DFT results

Task: estimate the r²SCAN+rVV10 result for Bi7AgGe8Te20 (space group P1).
Answer: magnetic moment per atom 0.00 μB per atom

Task: estimate the r2SCAN meta-GGA result for BiLiGe3Te5 (space group Cm).
Answer: magnetic moment per atom 0.00 μB per atom

Task: estimate the r2SCAN meta-GGA result for tetragonal lithium lutetium fluoride.
Answer: magnetic moment per atom 0.00 μB per atom

Q: What does r2SCAN meta-GGA give for Hf4In2CN (space group P-3m1)?
A: The magnetic moment per atom is 0.00 μB per atom.

Task: estimate the r2SCAN meta-GGA result for In31GeN32 (space group Pm-3m).
Answer: magnetic moment per atom 0.00 μB per atom

Task: estimate the r2SCAN meta-GGA result for Pt15GaB16 (space group Cm).
Answer: magnetic moment per atom 0.00 μB per atom

Q: What does r2SCAN meta-GGA give for TaSc2C2 (space group C2/c)?
A: The magnetic moment per atom is 0.00 μB per atom.

Q: What does r²SCAN+rVV10 give for CoLaSb2 (space group P4/nmm)?
A: The magnetic moment per atom is 0.00 μB per atom.

Q: What does r²SCAN+U give for V3Th2KO12 (space group C2/c)?
A: The magnetic moment per atom is 0.00 μB per atom.

Task: estimate the r²SCAN+rVV10 result for Pt2Sc7Te2 (space group Imm2) (remark: the magnetic order is undecided).
Answer: magnetic moment per atom 0.06 μB per atom

Task: estimate the r2SCAN meta-GGA result for W3Nb5 (space group R-3m).
Answer: magnetic moment per atom 0.00 μB per atom

Q: What does optB86b-vdW give for TaZr2Te6 (space group C2/m)?
A: The magnetic moment per atom is 0.00 μB per atom.